[ωB97X-D3(BJ)] gaseous Se(NH2)(OtBu)⁻, doublet, anion of: amido(tert-butoxo)selenium: Hirshfeld charge on Se = -0.21 e, Hirshfeld charge of the amido ligand = -0.15 e, q_Hirshfeld(OtBu) = -0.64 e, Hirshfeld spin population ρ_spin(Se) = 0.65, Hirshfeld spin population on the NH2 ligand = 0.05, OtBu Hirshfeld spin population = 0.30